Hf2TiSe6 [P-3m1]; rVV10; volume per atom: 25 Å³ per atom
beta-gallium oxide [C2/m, No. 12]; GW (G0W0@r2SCAN); theoretical Eg: 4.6 eV; vs experiment: band gap 4.7 eV (β)
NbWTiC₃ [Cm, No. 8]; BEEF-vdW; D(E) averaged from about 0.2 eV below to about 0.2 eV above EF: 0.641 states/eV per atom
SnHgS₂ [P3m1, No. 156], +1.5% uniaxial deformation along [112̄0], cell otherwise fixed; r2SCAN+SOC (remark: doubtful: it relaxed to a cell whose proportions differ from the given one's by over 8%); strain energy per atom: 1.565 meV atom⁻¹; uniaxial stress (tension positive): 1.168 GPa
C₂F₆S [P2₁/m, No. 11], under 1 GPa pressure; r2SCAN+D3(BJ); theoretical Eg: 5.3 eV
Ag₃GeS₄ [I4̄2m, No. 121]; MACE-MPA-0 (machine-learned potential); volume per atom: 23 Å³ per atom
Mg6PbO8 [Fm-3m]; DD-RSH-CAM; theoretical Eg: 5.5 eV
HfVGe [P4/nmm, No. 129]; HSE12; volume per atom: 16 Å³ per atom
SrCa₂Si [P4/mmm, No. 123]; GGA-PBEsol; compression modulus: 23 GPa
HgMg₃Te₄ [Amm2, No. 38], [001] axis strained uniaxially by +1%; r2SCAN meta-GGA (remark: doubtful); orientationally averaged electronic relative permittivity εr,∞: 6.370; polarization-averaged long-wavelength refractive index: 2.524
barium metavanadate [Pbam, No. 55]; HSE06 hybrid DFT; theoretical Eg: 3.5 eV
Sr₂Ca₃Bi₂O₂ [P4̄m2, No. 115]; r2SCAN0; E_mix (ref. Sr₅Bi₂O₂ and Ca₅Bi₂O₂, both P4/mmm): 11.19 meV atom⁻¹
ZnAu₂Al [P6₃/mmc, No. 194]; HSE06 hybrid DFT; compression modulus: 120 GPa
TaNb₂C₂ [Immm, No. 71]; r2SCAN meta-GGA; enthalpy of formation: -0.7 eV per atom
Mo₃Rh₂Pt [P6̄m2, No. 187], at the lattice parameters of Mo₃Rh₂Ni; r2SCAN meta-GGA; min. optical phonon freq. at Γ (imag. as negative): 74.29 cm-1
CsBr₂ [C2/m, No. 12], at the lattice parameters of FrBr₂; r2SCAN meta-GGA; min. optical phonon freq. at Γ (imag. as negative): 15.35 cm-1